First-principles data

AuCaSb (P6_3mc) (uniaxially strained by +1.2% along [1-100]) was studied in r2SCAN (remark: without LO-TO splitting), where its ω_max(Γ) equals 211 1/cm.
Zn3CuIr2 (Cmmm) was studied in PBEsol, where its E_form equals -0.16 eV per atom.